DFT results

## Sr₂MgMoN₄ [Pmmn, orthorhombic]
r²SCAN results
mean Bader basin volume (Sr): 18.0 Å³
mean Bader basin volume (Mg): 5.7 Å³
mean Bader basin volume (Mo): 12.1 Å³
mean Bader basin volume (N): 18.8 Å³

## Rb₃NbF₈ [P6₃mc, hexagonal]
r²SCAN results
quadrupole coupling size (Nb): 37.9 MHz
highest NQR line (Nb): 6.31 MHz

## manganese sesquioxide (Mn₂O₃) [C2/c, monoclinic]
r²SCAN+U results
elastic constant (C46): -1.5 GPa

## TaMn₂Pt₃ [P4/mmm, tetragonal]
r²SCAN results
mean Bader charge (Ta): 1.25 e
mean Bader charge (Mn): 0.92 e
mean Bader charge (Pt): -1.03 e